r²SCAN predicts that orthorhombic Ca3IrSi3 (Imm2) has a shear modulus of 35 GPa and a Young's modulus E of 88 GPa.
r²SCAN predicts that tetragonal NaMn2Ge2 (I4/mmm) has a shear modulus of 31 GPa and a Young's modulus E of 78 GPa.
r²SCAN+rVV10 predicts that tetragonal CdSnBi2 (I-42d) has a shear modulus of 14 GPa and a Young's modulus E of 36 GPa.
r²SCAN+rVV10 gives NaZn2GaTe4 (I-42m) a shear modulus of 13 GPa and a Young's modulus E of 34 GPa.
r²SCAN predicts that cubic Er6Cu16Al7 (Fm-3m) has a shear modulus of 62 GPa and a Young's modulus E of 156 GPa.
r²SCAN gives tetragonal Ti4GeSb2 (I4/mcm) a shear modulus of 56 GPa and a Young's modulus E of 140 GPa.
r²SCAN gives monoclinic YRe2SiC (C2/m) a shear modulus of 88 GPa and a Young's modulus E of 233 GPa.
r²SCAN predicts that orthorhombic CrMnP2 (Pmc21) has a shear modulus of 74 GPa and a Young's modulus E of 167 GPa.
r²SCAN+U gives Cu3SiO4 (Cccm) a shear modulus of 24 GPa and a Young's modulus E of 67 GPa.
r²SCAN predicts that monoclinic InZr2Te4 (P2/m) has a shear modulus of 17 GPa and a Young's modulus E of 42 GPa.
r²SCAN predicts that tetragonal ZrRh2Au (P4/mmm) has a shear modulus of 99 GPa and a Young's modulus E of 256 GPa.
r²SCAN+U predicts that rhombohedral Tl2Mn3F8 (R-3m) has a shear modulus of 12 GPa and a Young's modulus E of 31 GPa.